Computed values

- tetragonal GePt3Y (space group P4mm, no. 99): HSE06 elastic stiffness constant C33 211.2 GPa, elastic stiffness constant C44 42.59 GPa, VRH Poisson's ratio 0.315, polycrystalline longitudinal elastic wave velocity vl 3.993 km/s, polycrystalline transverse sound velocity 2.077 km/s, Debye temperature from elastic constants 261.4 K